{"formula": "CsLiCl2", "sg": "P4/nmm", "case": "partner: Li(001)", "xc": "r²SCAN", "work of adhesion to Li(001) by r2SCAN [J/m²]": 0.14, "wetting ratio with Li(001) by r2SCAN": 0.15, "energy of the interface with Li(001) by r2SCAN [J/m²]": 0.42}